Calculated properties

Within r²SCAN+rVV10, rhombohedral CeK₂I₆ (No. 148) is found to have a mean Bader charge (K) of 0.85 e, a mean Bader charge (Ce) of 1.86 e and a mean Bader charge (I) of -0.59 e.
Within r²SCAN, Zr5Pb3Te (P63/mcm) is found to have a mean Bader charge (Zr) of 1.12 e, a mean Bader charge (Pb) of -1.49 e and a mean Bader charge (Te) of -1.13 e.